DFT results

- tetragonal Ti4MnCu3 (space group P4/mmm): DFT (r2SCAN) local magnetic moment on Mn -0.27 μ_B
- hexagonal LaMnGe3 (space group P63/mmc): DFT (r2SCAN) local magnetic moment on La -0.03 μ_B, local magnetic moment on Mn 3.43 μ_B, local magnetic moment on Ge -0.06 μ_B
- monoclinic Rb3Pb2NpSe6 (space group C2/m): r²SCAN+rVV10 local magnetic moment on Pb -0.03 μ_B, local magnetic moment on Np 2.92 μ_B
- triclinic C32H36Al2Cl2CrN2S2 (space group P-1): r²SCAN+rVV10 local magnetic moment on Cr 3.16 μ_B
- cubic Ti2RhGa (space group F-43m): DFT (r2SCAN) local magnetic moment on Rh -0.13 μ_B, local magnetic moment on Ga -0.03 μ_B
- monoclinic Ni5Rh4Cu (space group C2/m): DFT (r2SCAN) local magnetic moment on Cu 0.11 μ_B
- C14H14CuN8O12 (space group P-1): r²SCAN+rVV10 local magnetic moment on Cu 0.72 μ_B
- rhombohedral K3Ce3GeSe8 (space group R-3m): r²SCAN+rVV10 local magnetic moment on Ce 0.42 μ_B
- monoclinic Na2CeNp2S6 (space group C2/m): r²SCAN+rVV10 local magnetic moment on Ce 0.64 μ_B, local magnetic moment on Np 3.44 μ_B
- trigonal BaNpTaO6 (space group P-31c): DFT (r2SCAN) local magnetic moment on Np 1.81 μ_B, local magnetic moment on O -0.03 μ_B
- cubic Ba2LuCrO6 (space group Fm-3m): r²SCAN+U local magnetic moment on Cr 1.02 μ_B, local magnetic moment on O -0.03 μ_B
- tetragonal Ag4PuF10 (space group I4/m): r²SCAN+U local magnetic moment on Pu 3.56 μ_B